DFT results

Compound; System; Theory; Remark; Result
bare wurtzite ZnO(10-10); ordered monolayer of the carboxylic acid C9H18O2 (R-COOH → RCOO* + H*, R = octyl, H* on a surface anion), 2.98 molecules per nm², 1 per cell; rev-vdW-DF2; -; "number of gauche defects in the chains 0 per cell; average number of bonds anchoring the adsorbate to the surface 2 per molecule; average adsorbate–substrate bond length d(O–Zn) 2.02 Å"
bare rutile SnO2(110); ordered monolayer of the carboxylic acid C9H18O2 (R-COOH → RCOO* + H*, R = octyl, H* on a surface anion), 1-molecule cell, 2.33 molecules/nm²; rev-vdW-DF2; sensitive to the slab's thickness; "number of gauche defects in the chains 0 per cell; average number of bonds anchoring the adsorbate to the surface 2 per molecule; average adsorbate–substrate bond length d(O–Sn) 2.17 Å"
clean Al(111); ordered monolayer of the phosphonic acid C12H27O3P (R-PO(OH)2 → RPO3* + H2, R = dodecyl), 1-molecule cell, 4.84 molecules/nm²; rev-vdW-DF2; the molecules pull a cation off the surface, and may etch it; "number of gauche defects in the chains 0 per cell; average number of bonds anchoring the adsorbate to the surface 3 per molecule; average adsorbate–substrate bond length d(O–Al) 1.80 Å"
clean Pt(111); ordered monolayer of the amine C10H6F17N (R-NH2 → RNH2*, R = 1H,1H,2H,2H-perfluorodecyl), 1-molecule cell, 2.5 molecules/nm²; rev-vdW-DF2; -; "number of gauche defects in the chains 0 per cell; average number of bonds anchoring the adsorbate to the surface 1 per molecule; length of the bond between the molecule's nitrogen atom and the surface platinum atom 2.14 Å"